Crystal	Symmetry	Theory	Remark	Average DOS within approximately ±0.2 eV of the Fermi level [states/eV per atom]
Mg3Sc	P63/mmc	LAK	doubtful	0.635